First-principles data

compound & symmetry & functional & result \\
\hline
Ir$_{2}$CaBa$_{7}$O$_{12}$ & R32 & r2SCAN & magnitude of the Ir spin magnetic moment with spin-orbit coupling 0.12 μB; total spin magnetization with SOC 0.47 μB per formula unit \\
NaLi2HgF8 & P2/m & r2SCAN & magnitude of the Hg spin magnetic moment with spin-orbit coupling 0.57 μB \\
PuSb & P4/mmm & r2SCAN+rVV10 & magnitude of the Pu spin magnetic moment with spin-orbit coupling 5.15 μB; total spin magnetization with SOC 5.56 μB per formula unit \\
OsAgRbCl$_{6}$ & P1 & r2SCAN+rVV10 & magnitude of the Os spin magnetic moment with spin-orbit coupling 1.04 μB \\
IrNaRbBr$_{6}$ & P312 & r2SCAN+rVV10 & magnitude of the Ir spin magnetic moment with spin-orbit coupling 0.09 μB \\
IrCs$_{4}$O$_{6}$ & R$\bar{3}$c & r2SCAN & magnitude of the Ir spin magnetic moment with spin-orbit coupling 0.17 μB; total spin magnetization with SOC 0.50 μB per formula unit \\
Zn$_{4}$AuTi$_{5}$ & Pmmm & r2SCAN & magnitude of the Ti spin magnetic moment with spin-orbit coupling 0.76 μB \\
IrPb$_{2}$Tl$_{2}$O$_{6}$ & P$\bar{1}$ & r2SCAN & magnitude of the Ir spin magnetic moment with spin-orbit coupling 0.74 μB; magnitude of the O spin magnetic moment with spin-orbit coupling 0.11 μB \\
iridium tetrafluoride & P2$_{1}$2$_{1}$2$_{1}$ & r2SCAN & magnitude of the Ir spin magnetic moment with spin-orbit coupling 0.33 μB; total spin magnetization with SOC 0.66 μB per formula unit \\
IrTl$_{3}$F$_{7}$ & Cm & r2SCAN+rVV10 & magnitude of the Ir spin magnetic moment with spin-orbit coupling 0.07 μB \\
IrNiTeO$_{6}$ & P$\bar{3}$1c & r2SCAN+U & magnitude of the Ir spin magnetic moment with spin-orbit coupling 0.10 μB; total spin magnetization with SOC 0.22 μB per formula unit \\
IrCs$_{2}$Br$_{2}$F$_{4}$ & I4/mmm & r2SCAN+rVV10 & magnitude of the Ir spin magnetic moment with spin-orbit coupling 0.25 μB; total spin magnetization with SOC 0.44 μB per formula unit \\
IrCoSr$_{3}$O$_{6}$ & R$\bar{3}$c & r2SCAN & magnitude of the Ir spin magnetic moment with spin-orbit coupling 0.24 μB \\
Sr2HfIrO6 & Fm-3m & r2SCAN & magnitude of the Ir spin magnetic moment with spin-orbit coupling 0.24 μB; total spin magnetization with SOC 0.53 μB per formula unit \\
IrLa$_{2}$SrO$_{6}$ & P2$_{1}$/c & r2SCAN & magnitude of the Ir spin magnetic moment with spin-orbit coupling 0.09 μB \\